Simulation summary

| crystal | space group | functional | result | expt. |
|---|---|---|---|---|
| beta-gallia | - | r2SCAN+rVV10 | atomization energy per atom 5.07 eV per atom | cohesive energy = 4.94 eV per atom (heats of formation) |
| tetragonal cerium dicarbide | #139 | r2SCAN+D4 | spin magnetic moment μS on the cerium atom 0.71 Bohr magnetons | ordered moment = 1.74 μB (tetragonal, for Ce, 4.2 K) |
| MgAl2O4 spinel | Fd-3m | r²SCAN | length of lattice vector a 8.094 Å | a = 8.083 Å (face-centred cubic) |
| chalcopyrite zinc tin diphosphide | #122 | BEEF-vdW | B0 63 GPa | bulk modulus = 69.4 GPa (chalcopyrite, 298 K) |